Computed values

Within DFT-r2SCAN, SrCdP2O7 [P21/c] is found to have a b-axis hole effective mass of 3.7 m0 and a hole effective mass at 2° from the a axis of 7.3 m0.

Within DFT-r2SCAN, Sr₂Pb(OH)₈ [P2₁/c] is found to have a hole effective mass mh* at 7° from [001] of 7.0 m0, a b-axis hole effective mass of 9.4 m0 and a valence-band hole effective mass at an angle of 7° to the reciprocal axis a* of 9.7 m0.

K₅NaF₆ [C2/m] was studied in DFT-r2SCAN, where its hole effective mass mh* at 11° to the [10−1] axis equals 7.8 m0, its hole effective mass mh* at 11° to the [101] axis equals 9.1 m0 and its b-axis hole effective mass equals 9.5 m0.

Cs₂MgZnAs₂ [Ibam] was studied in r²SCAN+rVV10, where its c-axis hole effective mass equals 0.43 m0, its m*h,a equals 0.48 m0 and its b-axis hole effective mass equals 9.5 m0.